Simulation summary

When Sn2Ge2O7 [P-1] is calculated with HSE06 with spin-orbit coupling where it matters, at 300 K, the density of states effective mass for electrons m$_{de}$ with the HSE06 hybrid functional is 1.67 m_0.

We ran HSE06 with spin-orbit coupling where it matters, at 300 K on SrGe$_{2}$O$_{5}$ [Cmce] and found that its density of states effective mass for electrons m$_{de}$ with the HSE06 hybrid functional is 0.32 m_0.

When AgZn$_{2}$BO$_{4}$ [I-42m] is calculated with HSE06 with spin-orbit coupling where it matters, at 300 K, the density of states effective mass for electrons m$_{de}$ with the HSE06 hybrid functional is 0.33 m_0.

We ran HSE06 with spin-orbit coupling where it matters, at 300 K on wurtzite-derived Mg$_{2}$SbN$_{3}$ and found that its density of states effective mass for electrons m$_{de}$ with the HSE06 hybrid functional is 0.25 m_0.

We ran HSE06 with spin-orbit coupling where it matters, at 300 K on Ag$_{4}$In$_{4}$(TeO$_{4}$)(SeO$_{4}$)$_{7}$ [Cm] (carriers: electrons) and found that its density of states effective mass for electrons m$_{de}$ with the HSE06 hybrid functional is 0.43 m_0.

When olivine-type Cd2GeO4 [Pnma] is calculated with HSE06 with spin-orbit coupling where it matters, at 300 K, the density of states effective mass for electrons m$_{de}$ with the HSE06 hybrid functional is 0.28 m_0.

We ran HSE06 with spin-orbit coupling where it matters, at 300 K on ZrGeO4 [I41/a] and found that its density of states effective mass for electrons m$_{de}$ with the HSE06 hybrid functional is 3.47 m_0.

We ran HSE06 with spin-orbit coupling where it matters, at 300 K on HfSnO$_{4}$ [P2/c] (carriers: electrons) and found that its density of states effective mass for electrons m$_{de}$ with the HSE06 hybrid functional is 0.49 m_0.

When LuGaO3 [P63cm] is calculated with HSE06 with spin-orbit coupling where it matters, at 300 K, the density of states effective mass for electrons m$_{de}$ with the HSE06 hybrid functional is 0.37 m_0.

We ran HSE06 with spin-orbit coupling where it matters, at 300 K on Ba$_{3}$ZnO$_{4}$ [R-3c] and found that its density of states effective mass for electrons m$_{de}$ with the HSE06 hybrid functional is 1.63 m_0.

We ran HSE06 with spin-orbit coupling where it matters, at 300 K on SmAgO$_{2}$ [R-3m] (remark: without spin-orbit coupling) and found that its density of states effective mass for electrons m$_{de}$ with the HSE06 hybrid functional is 0.63 m_0.

When ordered BeGe$_{0.5}$Si$_{0.5}$N$_{2}$ [Pc] is calculated with HSE06 with spin-orbit coupling where it matters, at 300 K, the density of states effective mass for electrons m$_{de}$ with the HSE06 hybrid functional is 0.87 m_0.

When BaNd$_{2}$ZnO$_{5}$ [I4/mcm] is calculated with HSE06 with spin-orbit coupling where it matters, at 300 K (remark: without spin-orbit coupling), the density of states effective mass for electrons m$_{de}$ with the HSE06 hybrid functional is 0.82 m_0.

We ran HSE06 with spin-orbit coupling where it matters, at 300 K on In$_{6}$MoO$_{12}$ [R-3] and found that its density of states effective mass for electrons m$_{de}$ with the HSE06 hybrid functional is 6.98 m_0.

When TaVO$_{5}$ [Pnma] is calculated with HSE06 with spin-orbit coupling where it matters, at 300 K, the density of states effective mass for electrons m$_{de}$ with the HSE06 hybrid functional is 0.72 m_0.

When wurtsalt ZnZrN2 [P3m1] (carriers: electrons) is calculated with HSE06 with spin-orbit coupling where it matters, at 300 K, the density of states effective mass for electrons m$_{de}$ with the HSE06 hybrid functional is 6.60 m_0.

When ZrSn$_{2}$O$_{6}$ [P4$_{2}$/mnm] is calculated with HSE06 with spin-orbit coupling where it matters, at 300 K, the density of states effective mass for electrons m$_{de}$ with the HSE06 hybrid functional is 0.36 m_0.

We ran HSE06 with spin-orbit coupling where it matters, at 300 K on Bi$_{3}$SbO$_{7}$ [P-1] and found that its density of states effective mass for electrons m$_{de}$ with the HSE06 hybrid functional is 1.58 m_0.

When γ-Ba$_{4}$Ta$_{2}$O$_{9}$ [P6$_{3}$/m] is calculated with HSE06 with spin-orbit coupling where it matters, at 300 K, the density of states effective mass for electrons m$_{de}$ with the HSE06 hybrid functional is 1.98 m_0.

When 4H-silicon carbide is calculated with HSE06 with spin-orbit coupling where it matters, at 300 K, the density of states effective mass for electrons m$_{de}$ with the HSE06 hybrid functional is 0.76 m_0.

When tetragonal strontium molybdate is calculated with HSE06 with spin-orbit coupling where it matters, at 300 K, the density of states effective mass for electrons m$_{de}$ with the HSE06 hybrid functional is 2.73 m_0.

We ran HSE06 with spin-orbit coupling where it matters, at 300 K on TlSbO$_{3}$ [R-3] and found that its density of states effective mass for electrons m$_{de}$ with the HSE06 hybrid functional is 1.07 m_0.

We ran HSE06 with spin-orbit coupling where it matters, at 300 K on Sn$_{6}$SiO$_{8}$ [F-43m] and found that its density of states effective mass for electrons m$_{de}$ with the HSE06 hybrid functional is 1.21 m_0.

When strontium tellurite [P2$_{1}$/m] is calculated with HSE06 with spin-orbit coupling where it matters, at 300 K, the density of states effective mass for electrons m$_{de}$ with the HSE06 hybrid functional is 3.15 m_0.

When barium bromate [C2/c] is calculated with HSE06 with spin-orbit coupling where it matters, at 300 K, the density of states effective mass for electrons m$_{de}$ with the HSE06 hybrid functional is 3.35 m_0.

We ran HSE06 with spin-orbit coupling where it matters, at 300 K on HgCd$_{5}$O$_{6}$ [C2/m] and found that its density of states effective mass for electrons m$_{de}$ with the HSE06 hybrid functional is 0.15 m_0.

We ran HSE06 with spin-orbit coupling where it matters, at 300 K on LaAg$_{3}$S$_{3}$ [R-3] (carriers: electrons) and found that its density of states effective mass for electrons m$_{de}$ with the HSE06 hybrid functional is 0.27 m_0.

We ran HSE06 with spin-orbit coupling where it matters, at 300 K on In2O3 [Pbcn] and found that its density of states effective mass for electrons m$_{de}$ with the HSE06 hybrid functional is 0.20 m_0.

When SnSb12O20 [I23] is calculated with HSE06 with spin-orbit coupling where it matters, at 300 K, the density of states effective mass for electrons m$_{de}$ with the HSE06 hybrid functional is 0.62 m_0.

When BaSn$_{3}$O$_{4}$ [P-62c] is calculated with HSE06 with spin-orbit coupling where it matters, at 300 K, the density of states effective mass for electrons m$_{de}$ with the HSE06 hybrid functional is 0.59 m_0.

When Ho3TaO7 [C2221] is calculated with HSE06 with spin-orbit coupling where it matters, at 300 K (remark: without spin-orbit coupling), the density of states effective mass for electrons m$_{de}$ with the HSE06 hybrid functional is 1.51 m_0.

We ran HSE06 with spin-orbit coupling where it matters, at 300 K on bismuth tetratitanate [C2/c] and found that its density of states effective mass for electrons m$_{de}$ with the HSE06 hybrid functional is 2.37 m_0.